Calculated properties

LaNiPtGa (space group R3m)
functional: HSE06
calculated electronic band gap: 0.00 eV